Calculated properties

Q: What does HSE06 give for the Ni2CoSe4 (001) surface (C2/m, no. 12) (film 5.3 angstroms in thickness)?
A: The WF is 5.47 eV.